According to optB88-vdW//rev-vdW-DF2, the dissociation of adsorbed SiCl2N(CH3)2 to adsorbed N(CH3)2 and SiCl2 on Si-terminated HfSi(210) (lattice constants b < c < a) (remark: the same calculation in rev-vdW-DF2 missed its lab check) has an activation energy from the adsorbed reactant of 0.70 eV.

At the HSE level, a substitutional zirconium impurity at the hafnium site next to a substitutional nitrogen impurity at the oxygen site (Zr_Hf–N_O) in monoclinic hafnium(IV) oxide (P2_1/c) (charge 0, spin 1/2, on the O site with 3 Hf at a mean 2.08 Å, about C1 symmetry, nucleus: Zr with 6 O at 2.04 to 2.25 Å and 1 N at 2.19 Å, part of the defect, 2.19 Å from the atom with the most spin) (remark: this charge is never the stable one) shows a ⁹¹Zr nuclear quadrupole coupling constant (NQCC) of -30.1 MHz, a ηQ of 0.64, a spin-up minus spin-down electron count in the atom's Voronoi cell of -0.007 electrons, a net s-electron spin within the atom's projector augmented-wave sphere of -0.003 electrons, an integrated d spin density inside the atomic PAW sphere of -0.008 electrons and a f-orbital spin population in the atom's PAW sphere of 0.001 electrons.

According to r²SCAN, a substitutional titanium impurity at the lanthanum site (Ti_La) in hexagonal lanthanum sesquioxide (P-3m1) (μ_tot(q = +1) = 0 μB, μ_tot(q = 0) = 1 μB) (remark: such values missed their lab check) has a lattice relaxation energy in charge state +1, starting from the relaxed structure of charge state 0 of 1.28 eV, a S (q = +1, from the q = 0 geometry) of 30, an effective vibrational quantum ħΩ at charge +1 along the generalized coordinate Q between charge states +1 and 0 of 39 meV and an effective vibrational quantum ħΩ at charge 0 along the generalized coordinate Q between charge states +1 and 0 of 33 meV.

At the r2SCAN with semicore states level, an O atom (bonded to 3 Ga at 1.86 to 1.87 Å) in amorphous phase of In-Ga-Zn-O with 1:4:1 cation stoichiometry (defect-free, melt-quenched sample 5) (remark: such values missed their lab check; a learned potential made the glass) shows an electric quadrupole coupling constant C_Q of the O-17 nucleus of 6.03 MHz.

At the LAK with a full core hole on r2SCAN geometries level, an O atom (neighbours Ga at 1.87 Å (which has 4 O), Ga at 1.90 Å (5 O), Zn at 1.96 Å (4 O)) in amorphous ternary oxide containing gallium and zinc in a mole ratio of 1 to 1 (melt-quench model no. 2, without defects, 1 eV smearing, energy calibration from the experimental ZnO peak position) (remark: such values missed their lab check; a learned potential made the glass) shows an O K-edge absorption onset at a cross section of 0.25 Mb of 532.17 eV, an intensity-weighted mean energy of the O K-edge absorption (528–548 eV) of 539.24 eV, an energy position of peak 1 of 3 in the O K-edge X-ray absorption near-edge structure of 534.4 eV, a position of the 2nd of 3 oxygen K-edge absorption peaks of 541.9 eV and a hν at O K-edge XAS peak 3 of 3 of 544.1 eV.

At the LAK on r2SCAN geometries level, an O atom (bonded to 2 In and 2 Zn; 3.98 Å from the defect) at interstitial H (charge -1; as a hydroxyl; nearest metals Zn at 2.6 Å, Zn at 2.6 Å, In at 2.6 Å, In at 2.6 Å and Ga at 2.7 Å) in amorphous phase of In-Ga-Zn-O with 5:1:3 cation stoichiometry (remark: such values missed their lab check; a learned potential made the glass; metals trap two of the electrons, and in HSE06 such forms are almost never as stable as charge +1; includes a lasting rearrangement of the glass) shows an electric quadrupole coupling constant C_Q of the O-17 nucleus of 2.72 MHz.

At the HSE level, a substitutional sulfur impurity at the nitrogen site next to a substitutional germanium impurity at the aluminum site (S_N–Ge_Al) in wurtzite aluminium nitride (charge +1, spin 1/2, about Cs symmetry, nucleus: Al with 4 N at 1.88 to 1.92 Å, 2.67 Å from the atom with the most spin, mean of 2 alike) (remark: this charge is never the stable one; the isotropic part lacks core polarization) shows a smallest-magnitude principal component of A(²⁷Al) of -7.01 MHz, an intermediate-magnitude principal component of A(²⁷Al) of -16.0 MHz and a largest-magnitude principal component of A(²⁷Al) of -16.0 MHz.

At the r2SCAN + Landauer transport level, S at the (11-23)[1-100] symmetric tilt boundary in hexagonal close-packed Ru (occupying Ru lattice sites, 1.21 solutes per nm²) (remark: this method missed its lab check on pure metals' clean boundaries; may not be converged) shows a segregation-induced change in GB specific resistance of 0.028 fΩ m², a specific resistance of 0.678 fΩ m², a mean electron reflectance of 54.1 % and a Landauer conductance per unit cross-sectional area of 0.7991 ×10¹⁵ S/m².

At the r2SCAN + harmonic transition-state theory level, an O vacancy near the interface of nitrided SiO2 on the polar faces of 4H-SiC (0.4 Å into the amorphous SiO2 from interface 1, the Si face, (0001), of 4H-SiC against nitrided SiO2, total charge +1, reaction: Si-H-Si → Si-Si + H on a nearby anion) (remark: one path at one site in one model; only H's modes are counted; no tunnelling; not checked against measurements) shows a kH/kD for the forward reaction at 125 °C of 2.0, a kH/kD for the forward reaction at 400 °C of 1.6, a kH/kD for the reverse reaction at 125 °C of 4.9 and a kH/kD for the reverse reaction at 400 °C of 2.6.

At the DD-PBE0 on r2SCAN geometries level, an extra Ga atom in amorphous Al3O3N (mean over cells' lowest sites) (remark: not checked against measurements; a learned potential made the glass; charge or spin leaves the guest in some cells; an electronic state is unsure) shows a (+1/0) thermodynamic transition level above the valence band edge of 5.01 eV.

At the HSE06-D3(BJ)//r2SCAN+rVV10 level, the etch step (*Si)2(*SiF)SiF → the surface without it + SiF2(g) (SiF2 leaving, with its neighbour's F; biaxially strained by +2%) on fluorine-passivated Si(100)-2×1 surface with one fluorine atom on each dimer atom (lateral cell size: 1.23 nm²) (remark: its k-points omit Γ, so the gap may be too wide) shows a computed electronic gap of the starting thin slab model, counting surface states of 1.84 eV, a highest occupied orbital energy of the initial slab on the absolute vacuum scale of -7.25 eV and a lowest unoccupied level of the slab relative to the vacuum level before reaction of -5.41 eV.

At the r²SCAN level, a substitutional platinum impurity at the zinc site (Pt_Zn) in MgZnO2 (Pmc2_1) (alloy with an ordered atomic arrangement) shows a nearest-neighbour Pt–O distance, charge state -1 of 2.03 Å, a platinum displacement from the lattice site in the -1 charge state of 0.72 Å, a nearest-neighbour Pt–O distance, charge state -2 of 2.05 Å and a platinum displacement from the lattice site in the -2 charge state of 0.91 Å.

According to r2SCAN+rVV10, the reaction RuO4 → RuO3* + O* (dissociative adsorption) on adsorbate-free Rh(111) (0.99 nm² simulation cell) (remark: not checked against measurements; r2SCAN+rVV10's magnetism here may be an artefact) has a ΔE_ads before reaction (negative if bound) of -3.52 eV, an E_rxn (product vs. separated reactants) of -3.95 eV and a product energy referenced to the separated reactants, at the energetically preferred site found of -4.33 eV.

According to r²SCAN, an O vacancy with 2 La in place of 2 Hf beside it near the interface of orthorhombic HfO2(100) on amorphous SiO2 (at a depth of 0.7 Å in orthorhombic HfO2, measured from interface 1) (remark: one site in one model; shallow levels aren't counted; includes a wider rearrangement of the stack) has a stable charge state (EF at VBM of orthorhombic HfO2) of 0.00 e and a stable charge state with the Fermi level at the CBM of orthorhombic HfO2 of -2 e.

According to r2SCAN+rVV10, the reaction O-Co(C5H5)* + HCOOH → O-Co(O2CH)* + CpH (co-reactant's ligand exchange; following O-H* + CoCp2 → O-Co(C5H5)* + CpH; the grafted Co is bonded to one O and one OH of the surface) on hydroxylated α-cristobalite SiO2(101) with 4.9 single silanols per nm² (1.63 nm² simulation cell) (remark: the reference surface isn't in its lowest form) has a net charge of the reacting Co atom from Bader analysis of the transition state of 1.20 e and a net charge of the reacting H atom from Bader analysis of the transition state of 0.40 e.

At the harmonic transition-state theory on r2SCAN+rVV10//rev-vdW-DF2 level, CHCHCHCHCCH* → CHCCHCHCHC* + H* on Cu(111) (remark: the same calculation in rev-vdW-DF2 missed its lab check on barriers) shows a log10 of the forward rate coefficient in s⁻¹ at 200 °C of 6.6, a log10 of the forward rate coefficient in s⁻¹ at 300 °C of 7.7, a log10 of the forward rate coefficient in s⁻¹ at 400 °C of 8.5 and a log10 of the backward rate constant in site⁻¹ s⁻¹ at 300 °C and unit coverages of 7.6.